Crystal & Symmetry & Case & Functional & Distance from Si to its nearest atom (in the bulk, charge -1) [Å] & Löwdin charge of Si (in the bulk, charge -1) [e] \\
\hline
gallium phosphide (GaP) & F$\bar{4}$3m & Si_P at the Ga core of the 90° Shockley partial dislocation, Burgers vector 1/6⟨112⟩, line along ⟨110⟩, glide plane (111), core structure: glide set, with the double-period reconstruction, one defect per 15.4 Å of line & r2SCAN & 2.35 & -0.08 \\